Calculated properties

Cd5HgS3Te3 (P3m1) was studied in r²SCAN, where its E_form equals -0.53 eV per atom. MgAl3 (Cmmm) was studied in SevenNet-0 (machine-learned potential), where its E_form equals 0.01 eV per atom. In3P2As (P3m1) was studied in PBE+D3, where its E_form equals -0.27 eV per atom. Within PET-OMat-S (machine-learned potential), NaLiTe (Pnma) is found to have an E_form of -1.01 eV per atom. cubic inverse perovskite Ca3GeO was studied in SevenNet-0 (machine-learned potential), where its E_form equals -1.60 eV per atom. Mo3C2P (R32) was studied in PET-OMat-S (machine-learned potential), where its E_form equals -0.11 eV per atom. Within GGA-PBEsol, Sr2ZrTiO6 (P4/mmm) is found to have an E_form of -3.27 eV per atom. Within MACE-MPA-0 (machine-learned potential), WTiS2Se2 (P-6m2) (remark: doubtful: it includes the strain energy of another functional's geometry) is found to have an E_form of -0.82 eV per atom. Mo5B2Si T2 phase was studied in r²SCAN, where its E_form equals -0.42 eV per atom. Zr2SSe2Te (Cm) was studied in PBE+D3(BJ), where its E_form equals -1.31 eV per atom. Mo2WN3 (P-6m2) was studied in r²SCAN, where its E_form equals -0.37 eV per atom. Cd3In2GeO8 (Cm) was studied in DFT-LDA, where its E_form equals -1.63 eV per atom.